- orthorhombic BaCd2 (#74): DFT-r2SCAN Ba-site Vzz -2.83 ×10²¹ V/m², barium electric field gradient (EFG) asymmetry parameter 0.35, Ba quadrupolar coupling magnitude 16.1 MHz, highest ν_NQR(Ba) 8.23 MHz, Cd-site Vzz 4.36 ×10²¹ V/m², cadmium electric field gradient (EFG) asymmetry parameter 0.35
- AgZnGaF6 (P-31c): DFT-r2SCAN mean Bader atomic volume of silver 20.4 Å³, mean Bader atomic volume of zinc 8.8 Å³, mean Bader atomic volume of gallium 6.5 Å³, mean Bader atomic volume of fluorine 14.4 Å³
- cubic Na3AuIn2 (#227): DFT-r2SCAN free-carrier plasma energy without interband screening 2.58 eV, lowest-energy plasmon 9.05 eV, plasmonic FOM (−Re ε/Im ε) at 633 nm 0.70, solar absorptivity of the opaque material 37 %, luminous transmittance of a 10 nm thick film 35 %, mean ε2 over 800–2500 nm (interband only, no Drude term) 39
- tetragonal CoZnAs (#129): DFT-r2SCAN ε″ (interband, 0.5 eV) 55, ε″ (interband, 0.75 eV) 26, ε″ (interband, 1 eV) 14, ε″ (interband, 1.25 eV) 12, ε″ (interband, 1.5 eV) 10, ε″ (interband, 2 eV) 12